Simulation summary

## one indium atom incorporated on the titanium sublattice of TiSi at 5.1 Å below the Si/Ti-terminated (210) face, b < c < a setting
rev-vdW-DF2 results
height of In relative to the top atomic plane of the clean surface: -5.13 Å
off-center displacement of In: 0.12 Å
d$_{min}$(In–Si): 2.60 Å
d$_{min}$(In–Ti): 3.14 Å
partial charge on In from Bader analysis: 0.38 e
Δr$_{max}$ (host atoms): 0.17 Å